(0001)-oriented β-Si3N4 functionalized with OH (6.0 nm⁻²) and NH (6.0 nm⁻²), ordered monolayer of the aminosilane C10H12F5NSi (O-H* + R-SiMe2(NMe2) → O-SiMe2R* + HNMe2, R = pentafluorophenyl), 1-molecule cell, 2 molecules/nm²
functional: optB88-vdW on rev-vdW-DF2 geometries
remark: not checked against measurements; the uncoated surface has a lower, rebuilt form
reaction energy per molecule (from the uncoated surface and the gas, negative if favourable): -1.42 eV

wurtzite ZnO [P63mc], Ag on Zn's site next to N on O's site, charge +2, spin 1, about Cs symmetry, nucleus: O with 3 Zn at 1.92 to 1.94 Å and 1 Ag at 2.25 Å, 3.24 Å from the atom with the most spin, mean of 2 alike
functional: HSE06 hybrid DFT
principal ¹⁷O hyperfine value (smallest in size): -3.52 MHz
principal ¹⁷O hyperfine value (middle in size): -3.84 MHz
principal ¹⁷O hyperfine value (largest in size): -12.2 MHz
core-polarization part of the isotropic ¹⁷O hyperfine coupling: 2.27 MHz

a bilayer of GaSe-type In2SeTe (Te-In-In-Se from the bottom) on GaSe-type In2SeTe (Se-In-In-Te from the bottom) midway between AbbA BccB and AbbA CaaC stacking, sites lettered from the bottom, anions in capitals
functional: rev-vdW-DF2
remark: not checked against measurements; sensitive to the choice of valence shells
energy relative to AbbA BccB stacking: 22.07 meV per unit cell
interlayer spacing between the facing atomic planes: 3.437 Å

aqueous conversion of [Mn(C2O4)2(H2O)2]²⁻ (distorted octahedral, sextet, ligand bound by 4 carboxyl O) to [Mn(C2O4)2(H2O)]²⁻ (trigonal bipyramidal, sextet, ligand bound by 4 carboxyl O), balanced by liquid water; ligand, in any protonation state: oxalate
functional: r2SCAN-D4/SMD//B3LYP-D4 with no outer waters
remark: not checked against measurements
standard Gibbs energy change at 25 °C: 1.6 kJ/mol

amorphous Ga-Zn-O with Ga:Zn = 1:5, O atom (bonded to 3 Ga; 3.03 Å from the defect) at an O vacancy holding one H (charge +1; as H on metal; the missing O was bonded to 1 Ga and 3 Zn; nearest metals Ga at 1.8 Å, Zn at 2.1 Å, Zn at 2.6 Å, Zn at 2.8 Å and Ga at 3.2 Å)
functional: HSE06 on r2SCAN geometries
remark: such values missed their lab check; a learned potential made the glass
quadrupole coupling C_Q of ¹⁷O: 4.62 MHz

gaseous Mo(NtBu)Cl, name: (tert-butylimido)chloromolybdenum
functional: binary-encounter-Bethe (BEB) theory on G0W0 levels//ωB97X-D3(BJ)
remark: not checked against measurements
total electron-impact ionization cross section at 70 eV: 22.9 Å²
total electron-impact ionization cross section at 100 eV: 22.1 Å²
total electron-impact ionization cross section at 200 eV: 17.4 Å²
total electron-impact ionization cross section at 500 eV: 10.1 Å²
total electron-impact ionization cross section at 1000 eV: 6.11 Å²

surface reaction AlF* + H* = Al* + HF* on the Al/Ru-terminated (110) facet of RuAl
functional: rev-vdW-DF2
Al-F distance in the transition state (breaking bond): 2.85 Å
F-H distance in the transition state (forming bond): 0.97 Å
magnitude of the transition state's imaginary frequency (rigid slab): 26 cm-1
net Bader charge on the adsorbate in the transition state: 0.92 e
zero-point correction to the forward barrier: 0.05 eV

Ge at the fcc Ir Σ5 (310)[001] symmetric tilt GB, area per solute atom of 0.94 nm²
functional: r2SCAN meta-GGA
remark: only its sign was checked against measurements
Rice-Wang change in the work of separation per solute atom (negative if embrittling) (solute at its most stable site on either fracture surface): -1.81 eV
change in the work of separation per area (solute at its most stable site on either fracture surface): -0.31 J/m²

bare Pd(111), ordered monolayer of the carboxylic acid C9H18O2 (R-COOH → RCOO* + ½ H2, R = octyl), 3.81 molecules per nm², 1 per cell
functional: BEEF-vdW on rev-vdW-DF2 geometries
remark: this kind of calculation missed its lab check; r2SCAN+rVV10's magnetism here may be an artefact; such changes were mostly too negative
change in work function on coating: -1.00 eV

gas-phase dissociation P(NH2)(NHtBu)2 → P(NHtBu)2 + NH2
functional: B2GP-PLYP-D3(BJ)//ωB97X-D3(BJ)
remark: not checked against measurements
bond dissociation energy at 0 K: 3.34 eV

self-trapped holes (a peroxide at charge +2) in amorphous InGaZnO4 of low density (5.53 g/cm³), on atoms within a few Å of an O site at the top of the valence band, originally bonded to Ga at 1.95 Å, Zn at 1.97 Å, Zn at 2.04 Å, Zn at 2.08 Å, Fermi level at the conduction band minimum, against the perfect film
functional: HSE06 hybrid DFT
remark: a learned potential made the glass; not checked against measurements, and a related check on crystals missed; one site in one model
formation energy (charge +2): 2.61 eV

gaseous RuI2(CO)2, name: dicarbonyldiiodoruthenium
functional: G0W0@ωB97X-D3(BJ)//ωB97X-D3(BJ)
remark: not checked against measurements
binding energy of occupied level 7 (counted from the highest, with levels of like energy grouped): 16.8 eV
binding energy of occupied level 8 (counted from the highest, with levels of like energy grouped): 17.0 eV
binding energy of occupied level 9 (counted from the highest, with levels of like energy grouped): 17.2 eV
binding energy of occupied level 10 (counted from the highest, with levels of like energy grouped): 17.5 eV
binding energy of occupied level 11 (counted from the highest, with levels of like energy grouped): 20.0 eV
binding energy of occupied level 12 (counted from the highest, with levels of like energy grouped): 20.7 eV

amorphous multicomponent oxide with In, Ga and Zn cations in a mole ratio of 1:4:1, O atom (bonded to 2 Ga and 1 Zn; 2.55 Å from the defect) at interstitial H (charge -1; as H on metal; nearest metals Zn at 1.7 Å, In at 1.8 Å, Ga at 2.8 Å, Ga at 2.9 Å and Ga at 3.4 Å)
functional: LAK on r2SCAN geometries
remark: such values missed their lab check; a learned potential made the glass; usually not the lowest form at this charge
quadrupole coupling C_Q of ¹⁷O: 3.94 MHz

monoclinic ZrO2, Nb_{Zr}-Ge_{Zr} pair, charge 0, spin 1/2, about C1 symmetry, nucleus: O with 1 Nb at 2.07 Å and 2 Zr at 2.11 to 2.20 Å, 2.6 Å from the atom with the most spin
functional: HSE06 hybrid DFT
remark: this charge is never the stable one
principal ¹⁷O hyperfine value (smallest in size): -43.0 MHz
principal ¹⁷O hyperfine value (middle in size): -43.2 MHz
principal ¹⁷O hyperfine value (largest in size): -63.4 MHz
core-polarization part of the isotropic ¹⁷O hyperfine coupling: 4.86 MHz

MgZnO2 (Pmc21) with Ga on 12.5% of the Mg sites (2.6×10²¹ cm⁻³), ordered alloy, periodic array of neutral dopants, at the undoped r2SCAN lattice, no spin-orbit coupling
functional: HSE06 on r2SCAN geometries
remark: not checked against measurements
Fermi level above the conduction band edge: 1.674 eV

hydroxyl-covered (0001) face of alpha-Al2O3 with 15.3 bridged OH groups/nm², band of the O-H stretch of weakly hydrogen-bonded OH bonded to two Al (one mode per cell) at the reacting site before the step O-MoCl4* + H2O → O-MoCl3(OH)* + HCl (earlier: MoCl5 binds at O-H and loses Cl as HCl), cell area 1.4 nm²
functional: rev-vdW-DF2
remark: such values missed their lab check in r2SCAN+rVV10
harmonic wavenumber: 3586 cm-1

lone gallium adatom on suspended monolayer 1H-WS2 with one W and three of its coordinating S atoms missing, cut from the upper surface, adatom arriving from the upper side, at its relaxed position
functional: r2SCAN+rVV10
shortest Ga-S distance: 2.83 Å

amorphous Ga-Zn-O with Ga:Zn = 1:1, O atom (bonded to 2 Ga and 1 Zn; 3.20 Å from the defect) at an O vacancy holding one H (charge +1; as H on metal; the missing O was bonded to 2 Ga and 1 Zn; nearest metals Ga at 1.6 Å, Ga at 2.0 Å, Zn at 2.5 Å, Zn at 3.1 Å and Zn at 3.3 Å)
functional: HSE06 on r2SCAN geometries
remark: such values missed their lab check; a learned potential made the glass
quadrupole coupling C_Q of ¹⁷O: -3.35 MHz

Fe substituting for Zn at the 180° domain wall on (21-30) in wurtzite ZnO, kinked IDB*, kink spacing 2½ cells, migrating by kink motion, charge state +1, one defect per 89 Å² of wall
functional: r2SCAN on r2SCAN+rVV10 geometries
remark: not checked against measurements
barrier for the same area of wall without the defect: 0.486 eV

cubic Sc2O3 [Ia-3], H migration by the interstitial mechanism, path: the lowest for long-range travel, charge -1
functional: HSE06 hybrid DFT
remark: a rival form or path lies close; not checked against measurements
lowest principal value of the saddle's elastic dipole less the ground state's orientation average (positive if it expands the crystal): -2.3 eV
middle principal value of the saddle's elastic dipole less the ground state's orientation average (positive if it expands the crystal): -0.7 eV
highest principal value of the saddle's elastic dipole less the ground state's orientation average (positive if it expands the crystal): 7.7 eV

an extra Au atom in amorphous Ru72B28, relaxed from the largest voids, mean over sites
functional: RPBE on r2SCAN geometries
remark: the same calculation in r2SCAN missed its lab check; a learned potential made the glass; some hops end in hardly any well; single hops understate the barrier to diffusion
barrier of the easiest single hop: 2.25 eV

2H-WSe2 (space group P63/mmc) with Re replacing 2% of the W atoms (3.2×10²⁰ cm⁻³), layered bulk, q = 0 dopants in a periodic supercell, cell fixed at the host r2SCAN+rVV10 lattice, dopant site mm2, spin-orbit coupling not included
functional: LAK on r2SCAN+rVV10 geometries
remark: not checked against measurements; another form is close in energy, and other methods may prefer it
magnetic moment per dopant: 1 μB
magnetic moment on Re: 0.58 μB
magnetic moment on Re's neighbors: 0.06 μB

RhF6* → RhF5* + F* step on RhSi(011) with Si termination, MnP prototype, axes b < a < c, and 12.6 H per nm² preadsorbed, surface cell area 1.58 nm²
functional: harmonic transition-state theory on RPBE//rev-vdW-DF2
remark: it may split as it lands; may be too fast, as any rise to the separated fragments isn't counted
log10 of the forward rate constant in s⁻¹ (200 °C): 11.7
log10 of the forward rate constant in s⁻¹ (300 °C): 11.8
log10 of the forward rate constant in s⁻¹ (400 °C): 12.0

polar Pca2_1 Hf0.5Zr0.5O2(111) slab between the (0001) faces of two ruthenium electrodes shorted together, 6 cation planes thick, ordered alloy, hcp Ru strained to fit the film, abrupt single-domain model, polarization counted from cubic fluorite, with Sc in place of all the outermost cations and 1/2 O removed for each outermost cation at its top interface, polarized toward the top interface
functional: RPBE on r2SCAN+rVV10 geometries
remark: not checked against measurements
out-of-plane electric field in the film (negative if it opposes the polarization): 2.2 MV/cm

clean AlN(11-20), neutral Mg atom on Al's site, 1.07 nm² cell
functional: r2SCAN+rVV10
remark: charges from the smooth valence density
Bader charge of the Mg atom (in the top atomic layer): 1.63 e
Bader charge of the Mg atom (in the second atomic layer): 1.62 e
Bader charge of the Mg atom (in the fourth atomic layer): 1.61 e
Bader charge of the Mg atom (in the fifth atomic layer): 1.61 e

polar orthorhombic (Pca21) HfO2 with Lu on 6.25% of the cation sites and compensating vacancies on 1.56% of the O sites, film orientation (111), +2% biaxial strain, single quasi-random Hf30Lu2O63 supercell, lowest unconstrained path located for switching 32 formula units
functional: r2SCAN+rVV10
volume per cation site (at the transition state): 33.98 Å³
calculated band gap (at the transition state): 4.27 eV

hydroxylated α-cristobalite SiO2(101) (single silanols, 4.9 OH/nm²), band of the bend of OH bonded to Si (mixed with the Si-O stretch of OH bonded to Si; motion of the slab's own bonds; one mode per cell) at the reacting site before the step O-H* + RuCp2 → O-Ru(C5H5)* + CpH, cell area 1.6 nm²
functional: r2SCAN+rVV10
share of the named motion in the band: 61 %

MgO [Fm-3m], Hf_{Mg}, total magnetic moment 1 μB for q = +1 and 2 μB for q = 0
functional: DD-r2SCAN
remark: such values missed their lab check
vertical photoionization energy (electron release from charge 0): 2.42 eV
vertical emission energy if radiative (hole capture at charge 0): 6.20 eV

the aqueous cleavage of the Si-O bond of Si(OH)2F-OH by water (helped by H3PO4), 3 further explicit waters, etchant at 1 mol/L, associative path
functional: ωB97M-V/SMD//B3LYP-D4
remark: this method missed its lab check
electronic energy of the reactant complex relative to the separated reactants: -49.4 kJ/mol
electronic energy of the first transition state relative to the separated reactants (Si-O forms): -29.7 kJ/mol
electronic energy of the first intermediate relative to the separated reactants (adduct): -35.4 kJ/mol
electronic energy of the second transition state relative to the separated reactants (2 H transfers): -10.9 kJ/mol
electronic energy of the second intermediate relative to the separated reactants (adduct): -16.0 kJ/mol
electronic energy of the third transition state relative to the separated reactants (H transfer): -18.6 kJ/mol

the aqueous cleavage of the Si-Si bond of SiF3-Si(SiH3)2GeH3 (a cluster model of SiGe) by F⁻, 3 further explicit waters, etchant at 1 mol/L, associative path
functional: PBE0-D3(BJ)/SMD//B3LYP-D4
remark: this method missed its lab check
Gibbs energy of the first intermediate relative to the separated reactants (adduct, 25 °C): -18.3 kJ/mol
Gibbs energy of the second transition state relative to the separated reactants (Si-O forms, 25 °C): 7.9 kJ/mol
Gibbs energy of the second intermediate relative to the separated reactants (adduct, 25 °C): -5.0 kJ/mol
Gibbs energy of the third intermediate relative to the separated reactants (with the bond broken and a new group on the center, 25 °C): 5.4 kJ/mol
Gibbs energy of the product complex relative to the separated reactants (25 °C): -95.2 kJ/mol

amorphous Ga-Zn-O with Ga:Zn = 1:2, O atom (of a hydroxyl; neighbours Ga at 1.91 Å (which has 4 O), Zn at 2.06 Å (4 O), Zn at 2.15 Å (4 O); H at 0.980 Å; 0.98 Å from the defect) at interstitial H (charge -1; as a hydroxyl; nearest metals Ga at 2.4 Å, Zn at 2.4 Å, Zn at 2.5 Å, Zn at 2.6 Å and Zn at 2.7 Å)
functional: r2SCAN meta-GGA
remark: such values missed their lab check; a learned potential made the glass; metals trap two of the electrons, and in HSE06 such forms are almost never as stable as charge +1
quadrupole coupling C_Q of ¹⁷O: -5.43 MHz
field-gradient asymmetry η: 0.84

3-atom Pd cluster on a free-standing MoS2 monolayer with 1/16 of the top-layer S atoms removed, lowest-energy 3D or upright configuration
functional: r2SCAN+rVV10
shortest Pd-Pd distance within the cluster: 2.51 Å
shortest distance to a surface S atom: 2.29 Å
net Bader charge on the cluster: 0.25 e
net Hirshfeld spin moment on the cluster: 1.6 μB
adhesion energy against the free cluster frozen in this shape (positive if bound): 2.89 eV